GeSiC3 in Cm, neutral Ge-on-Si antisite, 50-atom cell by HISS → density of states within about 0.4 eV of the Fermi level 0.055 states/eV per atom
Zr$_{3}$AuC in Cmcm, neutral point defect Au$_{\mathrm{Zr}}$ (14-fold site), 30-atom supercell by DFT (r2SCAN) → density of states within about 0.4 eV of the Fermi level 0.644 states/eV per atom